We ran rev-vdW-DF2 on CuAgBiF8 [Cm] (remark: doubtful: the average over energy may be far from the value at the Fermi level itself, and can even change the other way) and found that its density of states N(E) averaged over approximately EF ± 0.4 eV is 0.427 states/eV per atom.